Computed values

Cu2Ni2SnZn3 [P63/mmc], (0001) face by r2SCAN (remark: on (0001), with the saddle 0.19 eV below the gas) → ΔE‡_diss from H2(g) (r²SCAN) 0 eV
IrSb2 [P21/c], (100) face by r2SCAN (remark: on (100), nearest to Ir) → ΔE‡_diss from H2(g) (r²SCAN) 0.21 eV, transition-state (TS) energy for H2 splitting at the r2SCAN level 0.21 eV
GaHf2AsSeS [P-4m2], (001) surface by r2SCAN (remark: on (001), nearest to Hf and Se) → ΔE‡_diss from H2(g) (r²SCAN) 1.88 eV, transition-state (TS) energy for H2 splitting at the r2SCAN level 1.88 eV, DFT-r2SCAN energy of side-by-side H2 dissociation products 1.60 eV
CuAu-ordered InAlAs2 [P-4m2], (112) surface by r2SCAN (remark: on (112), nearest to Al and As) → ΔE‡_diss from H2(g) (r²SCAN) 0.77 eV, DFT-r2SCAN energy of side-by-side H2 dissociation products -0.19 eV, transition-state (TS) energy for H2 splitting at the r2SCAN level 0.77 eV
Ge2SiZr [Cmcm], (010) face by r2SCAN (remark: on (010), next to Ge) → ΔE‡_diss from H2(g) (r²SCAN) 0.45 eV, transition-state (TS) energy for H2 splitting at the r2SCAN level 0.45 eV, DFT-r2SCAN energy of side-by-side H2 dissociation products -0.42 eV
Ga3Ni4Sb [Im-3m], (110) face by r2SCAN (remark: on the NiGa side of (110), next to Ni) → ΔE‡_diss from H2(g) (r²SCAN) 0.35 eV, transition-state (TS) energy for H2 splitting at the r2SCAN level 0.35 eV
RhV4S8 [P-1], (1-10) surface by r2SCAN (remark: on (1−10), with the saddle 0.27 eV below the gas) → ΔE‡_diss from H2(g) (r²SCAN) 0 eV
Os3Zn2B2 [P63/mmc], (0001) surface by r2SCAN (remark: on (0001), next to Zn) → ΔE‡_diss from H2(g) (r²SCAN) 1.27 eV, transition-state (TS) energy for H2 splitting at the r2SCAN level 1.27 eV, DFT-r2SCAN energy of side-by-side H2 dissociation products 0.58 eV
NaLiBaGeO4 [I-4], (100) surface by r2SCAN (remark: on (100), nearest to Na and O) → ΔE‡_diss from H2(g) (r²SCAN) 0.16 eV, energy barrier for H2 dissociation from the molecularly adsorbed state (r²SCAN) 0.27 eV, transition-state (TS) energy for H2 splitting at the r2SCAN level 0.16 eV, DFT-r2SCAN energy of side-by-side H2 dissociation products 0.09 eV
CN3SrTh3 [Pm-3m], (100) face by r2SCAN (remark: on the SrThN2 side of (100), next to N, Sr and Th) → ΔE‡_diss from H2(g) (r²SCAN) 0.05 eV, transition-state (TS) energy for H2 splitting at the r2SCAN level 0.05 eV
Nb24As17S10 [Cm], (001) surface by r2SCAN (remark: on the second side of (001), nearest to As and S) → ΔE‡_diss from H2(g) (r²SCAN) 1.39 eV, transition-state (TS) energy for H2 splitting at the r2SCAN level 1.39 eV, DFT-r2SCAN energy of side-by-side H2 dissociation products 0.62 eV
MoNbO4 [Pbcn], (001) face by r2SCAN (remark: on (001), next to Mo and O) → ΔE‡_diss from H2(g) (r²SCAN) 0.25 eV, energy barrier for H2 dissociation from the molecularly adsorbed state (r²SCAN) 0.61 eV, transition-state (TS) energy for H2 splitting at the r2SCAN level 0.25 eV, DFT-r2SCAN energy of side-by-side H2 dissociation products 0.11 eV
Al2MgRu [Fm-3m], (110) face by r2SCAN (remark: on (110), nearest to Ru) → ΔE‡_diss from H2(g) (r²SCAN) 0.08 eV, transition-state (TS) energy for H2 splitting at the r2SCAN level 0.08 eV
CaO2Y [R-3m], (0001) face by r2SCAN (remark: on (0001), nearest to Ca) → ΔE‡_diss from H2(g) (r²SCAN) 0.2 eV, transition-state (TS) energy for H2 splitting at the r2SCAN level 0.20 eV
BPbZr [R-3m], (0001) face by r2SCAN (remark: on (0001), next to Pb) → ΔE‡_diss from H2(g) (r²SCAN) 1.45 eV, transition-state (TS) energy for H2 splitting at the r2SCAN level 1.45 eV, DFT-r2SCAN energy of side-by-side H2 dissociation products 1.02 eV
CsGaTa9Te4 [P4/mmm], (001) face by r2SCAN (remark: on (001), nearest to Ta and Te) → ΔE‡_diss from H2(g) (r²SCAN) 1.61 eV, transition-state (TS) energy for H2 splitting at the r2SCAN level 1.61 eV
Cd2Mg6O7Ti4 [P-3m1], (0001) face by r2SCAN (remark: on (0001), next to Cd) → ΔE‡_diss from H2(g) (r²SCAN) 1.29 eV, transition-state (TS) energy for H2 splitting at the r2SCAN level 1.29 eV, DFT-r2SCAN energy of side-by-side H2 dissociation products 0.29 eV
La3Ir3O11 [Pn-3], (110) surface by r2SCAN (remark: on the O side of (110), with the saddle 0.18 eV below the gas) → ΔE‡_diss from H2(g) (r²SCAN) 0 eV
Ba2Th3O8 [P-1], (201) surface by r2SCAN (remark: on (201), next to O and Th) → ΔE‡_diss from H2(g) (r²SCAN) 0.12 eV, energy barrier for H2 dissociation from the molecularly adsorbed state (r²SCAN) 0.24 eV, transition-state (TS) energy for H2 splitting at the r2SCAN level 0.12 eV, DFT-r2SCAN energy of side-by-side H2 dissociation products -0.83 eV
Ru4Si3Zn2 [P4/mmm], (001) face by r2SCAN (remark: on the second side of (001), next to Ru and Zn) → ΔE‡_diss from H2(g) (r²SCAN) 1.33 eV, DFT-r2SCAN energy of side-by-side H2 dissociation products 0.42 eV, transition-state (TS) energy for H2 splitting at the r2SCAN level 1.33 eV
RuP [P213], (111) surface by r2SCAN (remark: on the Ru side of (111), with the saddle 0.52 eV below the gas) → ΔE‡_diss from H2(g) (r²SCAN) 0 eV
CrN7Ni2Th4 [Immm], (001) face by r2SCAN (remark: on (001), next to N and Th) → ΔE‡_diss from H2(g) (r²SCAN) 0.13 eV, energy barrier for H2 dissociation from the molecularly adsorbed state (r²SCAN) 0.20 eV, transition-state (TS) energy for H2 splitting at the r2SCAN level 0.13 eV, DFT-r2SCAN energy of side-by-side H2 dissociation products -0.22 eV
FeSbSe [P21/c], (010) face by r2SCAN (remark: on (010), next to Fe and Sb) → ΔE‡_diss from H2(g) (r²SCAN) 0.55 eV, energy barrier for H2 dissociation from the molecularly adsorbed state (r²SCAN) 1.17 eV, transition-state (TS) energy for H2 splitting at the r2SCAN level 0.55 eV, DFT-r2SCAN energy of side-by-side H2 dissociation products -0.16 eV
O2SrZn [Pnma], (101) face by r2SCAN (remark: on (101), next to O and Sr) → ΔE‡_diss from H2(g) (r²SCAN) 0.25 eV, energy barrier for H2 dissociation from the molecularly adsorbed state (r²SCAN) 0.35 eV, transition-state (TS) energy for H2 splitting at the r2SCAN level 0.25 eV, DFT-r2SCAN energy of side-by-side H2 dissociation products 0.19 eV